Q: What does GGA-PBEsol give for SrBaNI (space group P-6m2)?
A: The lowest optical-branch frequency at the BZ center (negative for an imaginary mode) is 34.15 cm⁻¹, the mean clamped-ion dielectric constant is 6.025, the average lattice thermal conductivity at room temperature is 1.709 W/(m K), the phonon thermal conductivity κph in the plane normal to c at room temperature is 1.910 W/(m K), the lattice thermal conductivity κL along c at room temperature is 1.308 W/(m K) and the lattice thermal conductivity (κxx + κyy + κzz)/3 at room temperature with one isotope per element is 1.711 W/(m K).

Q: What does PBEsol on HSE06 bands with spin–orbit coupling give for wurtzite SiGe (space group P63mc) (-1.2% biaxial strain in the (0001) plane) (remark: doubtful)?
A: The spherically averaged electron mobility μn (300 K) is 394.5 cm² V⁻¹ s⁻¹, the average in-plane electron mobility at room temperature (strain plane) is 351.8 cm² V⁻¹ s⁻¹, the Tr(μh)/3 at room temperature is 6389 cm² V⁻¹ s⁻¹, the average μh in the strain plane at room temperature is 8351 cm² V⁻¹ s⁻¹ and the hole drift mobility perpendicular to the plane of strain (T = 300 K) is 2465 cm² V⁻¹ s⁻¹.